{"formula": "OH-terminated amorphous SiO2 (4.1 OH nm⁻²)", "case": "reaction O-H* + RuO4 → O-RuO3(OH)* at a full inhibitor layer of HCOOH (bound by HCOOH + OH* → CHO2* + H2O; 4.1 per nm²), less one molecule per cell,, 1.45 nm² cell, gas at 10 Pa", "xc": "transition-state theory on r2SCAN+rVV10", "remark": "not checked against measurements; one patch of a glass that a learned potential made; the slab has a lower form; with estimated vibrations", "log10 of the pre-exponential factor for the reaction from the adsorbed state in s⁻¹ at 250 °C": 11.2, "log10(k/s⁻¹) from the adsorbed state at 250 °C": -3.4}
{"formula": "amorphous InGaZnO4 of low density (5.24 g/cm³)", "case": "Ga atom (with a share of the trapped electrons; neighbours O at 1.90, 1.90 and 1.93 Å; nearest metal Ga at 2.44 Å; 1.62 Å from the defect) at an O vacancy (charge 0; the missing O was bonded to 2 Ga and 1 Zn; nearest metals Ga at 1.5 Å, Ga at 1.6 Å, Zn at 1.9 Å, Zn at 3.1 Å and Ga at 3.7 Å)", "xc": "HSE06 on r2SCAN geometries", "remark": "such values missed their lab check; a learned potential made the glass; the sign means little, as η is near 1", "C_Q(⁷¹Ga) [MHz]": -11.0, "electric field gradient asymmetry parameter": 0.96}